First-principles data

Crystal & Symmetry & System & Theory & Remark & Result \\
\hline
TaNb$_3$N$_4$ & C2/c & - & rev-vdW-DF2 & doubtful: it includes the strain energy of another functional's geometry & energy difference ΔE with respect to the Pmm2 ordered configuration -1.738 meV atom⁻¹ \\
MgZnHg$_2$SeTe$_3$ & Aem2 & - & vdW-DF2 & doubtful: it includes the strain energy of another functional's geometry & energy difference ΔE with respect to the Pmm2 ordered configuration -6.367 meV atom⁻¹ \\
MnFe$_3$B$_4$ & C2/m & - & HSE06 hybrid DFT & doubtful: it includes the strain energy of another functional's geometry & energy difference ΔE with respect to the Pmm2 ordered configuration 4.125 meV atom⁻¹ \\
Hf$_2$CN & P4/nmm & - & PET-OMat-S (machine-learned potential) & - & energy difference ΔE with respect to the Pmm2 ordered configuration 8.673 meV atom⁻¹ \\
Ti$_2$SSe$_3$ & P2/m & - & MACE-MPA-0 (machine-learned potential) & doubtful: it includes the strain energy of another functional's geometry & energy difference ΔE with respect to the Pmm2 ordered configuration -5.787 meV atom⁻¹ \\
MoSi3C4 & Fmm2 & Aem2 order & MACE-MPA-0 (machine-learned potential) & - & energy difference ΔE with respect to the Pmm2 ordered configuration 81.83 meV atom⁻¹ \\
CaSnCd2O4 & P1 & - & DFT (PBEsol) & - & energy difference ΔE with respect to the Pmm2 ordered configuration -20.61 meV atom⁻¹ \\
Ag$_5$Cu$_2$Au & Amm2 & - & TM & doubtful: it includes the strain energy of another functional's geometry & energy difference ΔE with respect to the Pmm2 ordered configuration 21.84 meV atom⁻¹ \\
Mg2CdSnSe4 & Pmmm & - & HSE06 hybrid DFT & doubtful: it includes the strain energy of another functional's geometry & energy difference ΔE with respect to the Pmm2 ordered configuration 11.77 meV atom⁻¹ \\
BeZnSeTe & I$\bar{4}$m2 & - & HSE06 hybrid DFT & - & energy difference ΔE with respect to the Pmm2 ordered configuration 6.256 meV atom⁻¹; hole conductivity effective mass (directional harmonic mean) 0.301 m_e \\
GaInPAs & Ima2 & - & PBEsol0 & doubtful: it includes the strain energy of another functional's geometry & energy difference ΔE with respect to the Pmm2 ordered configuration 7.319 meV atom⁻¹ \\
AlGaSSe$_2$ & P1 & - & PBEsol0 & doubtful: it includes the strain energy of another functional's geometry & energy difference ΔE with respect to the Pmm2 ordered configuration 0.831 meV atom⁻¹ \\
In$_2$GaBP$_4$ & Amm2 & - & DFT-LDA & doubtful: it includes the strain energy of another functional's geometry & energy difference ΔE with respect to the Pmm2 ordered configuration -19.17 meV atom⁻¹ \\
TiTa$_2$NiAl$_8$ & Fmmm & Fmmm-ordered, unlike-pair fraction 100% & GAM & doubtful: it includes the strain energy of another functional's geometry & energy difference ΔE with respect to the Pmm2 ordered configuration 10.15 meV atom⁻¹ \\
Hg2Ge2SeS & Fmm2 & - & HSE06 hybrid DFT & doubtful: it includes the strain energy of another functional's geometry & energy difference ΔE with respect to the Pmm2 ordered configuration -4.859 meV atom⁻¹ \\
Cu$_4$In$_3$Bi & C2/c & - & HSE12 & doubtful: it includes the strain energy of another functional's geometry & energy difference ΔE with respect to the Pmm2 ordered configuration -4.026 meV atom⁻¹ \\